1. indium gallium zinc oxide InGaZnO$_4$ (space group P2/m, no. 10), H interstitial defect complexed with a Li dopant on a Zn site, ordered cations, spin moment of 1 μB in the +1 charge state and 0 μB in the 0 charge state: HSE06 + one-dimensional multiphonon theory (remark: other routes probably dominate; such values missed their lab check badly, and real capture can be far faster) σ$_n$ (direct multiphonon, 300 K, q = +1) 2e-23 cm², σ$_n$ (direct multiphonon, 450 K, q = +1) 3.3e-22 cm², direct multiphonon electron capture coefficient at 300 K for the defect in charge state +1 4.6e-16 cm³/s, thermal activation energy of σ$_n$ near 300 K, electron capture at q = +1 0.17 eV
2. Si$_2$N$_2$O (space group Cmc2$_1$, no. 36), N-on-O antisite defect complexed with a F dopant on an O site, Cs-symmetric defect, net charge 0: r2SCAN interatomic distance d_N–Si from the defect N, averaged over 2 adjacent Si atoms 1.615 angstrom, interatomic distance d_F–Si from the defect F, averaged over 2 adjacent Si atoms 1.785 angstrom, net spin magnetic moment 0 μ_B
3. bromine-passivated (2×1) reconstruction of the silicon (001) surface, outside the reaction site, reaction B2H6(g) → BH3* + BH3(g) (dissociative adsorption) at the two atoms of one dimer (bare Si and bare Si), periodic surface cell, 2.36 nm²: HSE06-D3(BJ)//r2SCAN+rVV10 with a ωB97M-V cluster correction (remark: r2SCAN+rVV10 missed its lab check on barriers; the saddle covers only part of the step) E$_a$ (relative to the adsorbed state) 0.38 eV, TS energy vs. separated reactants -0.10 eV, effective energy barrier including the desorption step (largest climb from any state to any later state) 0.38 eV
4. wurtzite-type ZnO containing Y at 8.33% of cation sites and charge-balancing cation vacancies at 4.17% of cation sites, σ = 0, single SQS configuration, Zn$_{42}$Y$_4$O$_{48}$: HSE06 (remark: not checked against measurements) unit-cell edge length a 3.263 angstrom, c-axis lattice constant 5.265 angstrom
5. perovskite SrHfO3 with 1 Y for Hf and 1 Ta for Hf in 8 formula units, lowest arrangement found, stress-free, space group P-1, pseudocubic axes a ≤ b ≤ c, single domain at 0 K and fixed strain: LDA (remark: the same calculation in r2SCAN+rVV10 missed its lab check) smallest principal value of the zero-frequency dielectric tensor 27.1, principal static dielectric constant ε$_2$ (ε$_1$ ≤ ε$_2$ ≤ ε$_3$) 33.0, maximum principal static relative permittivity 38.2
6. amorphous In-Ga-Zn oxide (In:Ga:Zn = 1:3:2), 36 Ga atoms, defect-free, quenched sample 2: r2SCAN (remark: not checked against measurements; a learned potential made the glass) average initial-state chemical shift in Ga 1s binding energy for the 31 sites that are 4-fold coordinated by oxygen, referenced to the mean over all gallium sites 0.00 eV, average initial-state chemical shift in Ga 1s binding energy for the 5 sites that are 5-fold coordinated by oxygen, referenced to the mean over all gallium sites 0.00 eV
7. C (space group Fd$\bar{3}$m, no. 227), slip by 1/6[11-2] on (111), glide set, hole-doped to 2×10²⁰ h⁺/cm³: LDA on r2SCAN geometries (remark: not checked against measurements) γ$_{usf}$ with in-plane atomic positions held fixed and relaxation along the plane normal 5621 mJ/m², generalised stacking fault energy at complete slip, with relaxation restricted to the normal direction 267 mJ/m²
8. indium zinc oxide (amorphous, 5 In per 1 Zn), In atom (bonded to 5 O at 2.08 to 2.24 Å) (the lower in coupling of 2 such), defect-free, melt-quenched sample 2: LAK on r2SCAN geometries (remark: such values missed their lab check, which had only other elements; a learned potential made the glass) ¹¹⁵In nuclear quadrupole coupling constant (C_Q) 239 MHz
9. the gas-phase reaction Hf(OtBu)4 + H2S → Hf(OtBu)3(SH) + tBuOH: PBE0-D3(BJ) (remark: not checked against measurements) ΔH$_{rxn}$ at 298 K 30.3 kJ/mol, ΔS of reaction at T = 298 K and p = 1 bar 11 J/(mol K)
10. MoP2 (space group Cmc21), r2SCAN structure, axes a < c < b: LAK + Boltzmann transport with a constant mean free path (remark: the same calculation in r2SCAN missed its lab check; so anisotropic that a polycrystal's value can lie far from the mean) apparent carrier concentration from the magnitude of the mean Hall coefficient at 295 K 0.669 ×10²² cm⁻³, Hall mobility μ$_H$ at 295 K per nanometer of mean free path 1.84 cm2/V·s
11. missing O atom with N added, near the boundary of amorphous HfO$_2$ on amorphous In$_2$O$_3$, z = 1.0 Å into amorphous HfO$_2$, with z = 0 at interface 1: HSE06 (remark: one site in one model; includes a wider rearrangement of the stack; this method missed its lab check) E(+4/+2) − E$_V$, with E$_V$ of amorphous In$_2$O$_3$ 1.70 eV, E(+2/-1) − E$_V$, with E$_V$ of amorphous In$_2$O$_3$ 1.88 eV
12. H transfer to the surface, BHOC(CH$_3$)(CHC(CH$_3$)(O))* → BOC(CH$_3$)(CHC(CH$_3$)(O))* + H*, on Mo(110): harmonic transition-state theory on r2SCAN+rVV10//rev-vdW-DF2 (remark: the same calculation in rev-vdW-DF2 missed its lab check on barriers) lg(k$_{fwd}$/s⁻¹) at 200 °C 11.2, lg(k$_{fwd}$/s⁻¹) at 300 °C 11.6, lg(k$_{fwd}$/s⁻¹) at 400 °C 11.9, lg(k$_{rev}$/s⁻¹) at 300 °C, site-normalised, unit coverages 11.0
13. a-In–Ga–Zn–O with cation ratio In:Ga:Zn = 1:3:6, O atom (bonded to 1 In, 2 Ga and 1 Zn; 3.17 Å from the defect) at an O vacancy holding one H (charge +1; as H on metal; the missing O was bonded to 1 Ga and 3 Zn; nearest metals Zn at 1.7 Å, Zn at 1.9 Å, Zn at 2.2 Å, Ga at 2.9 Å and Zn at 2.9 Å): r2SCAN (remark: such values missed their lab check; a learned potential made the glass) C_Q(¹⁷O) 3.63 MHz, quadrupole asymmetry parameter η 0.52
14. formation of Si(OH)$_4$ and Y(OH)$_3$(H$_2$O) from H$_2$O and Y(OH)$_2$(OSi(OH)$_3$)(H$_2$O) in aqueous solution, un-ionized molecules at 1 M in pure water, without explicit solvation: DLPNO-CCSD(T)/CBS//B3LYP-D4 plus ωB97M-V/SMD solvation (remark: checked against only a few measurements) Gibbs free energy of reaction at 25 °C 27.6 kJ/mol
15. Ru(0001) (clean surface), reaction HfCp(NMe2)3 → C11H22HfN3* + H* (by C-H scission; HfCp(NMe2)3 = (cyclopentadienyl)tris(dimethylamido)hafnium) at a full inhibitor layer of benzenethiol (bound by PhSH → C6H5* + S* + ½ H2; 1.9 per nm²), A = 1.57 nm², P = 10 Pa: transition-state theory on r2SCAN+rVV10 (remark: not checked against measurements; the inhibitors move aside, over an unknown barrier; with estimated vibrations) activation energy for reaction out of the adsorbed state from the Arrhenius equation at 250 °C 1.92 eV, log10(ν / s⁻¹) of the reaction out of the adsorbed state at 250 °C 8.4, log k (base 10, k in s⁻¹) for the surface reaction from the adsorbed state at 250 °C -10.2, log10 of the probability of reaction per gas-surface collision at 250 °C -21.2
16. reaction AlCpCl* → AlCl* + (Cp)* on Al-terminated θ-CuAl2(001): optB88-vdW//rev-vdW-DF2 (remark: this method puts whole depositions too far uphill) energy of reaction with all species adsorbed separately 0.07 eV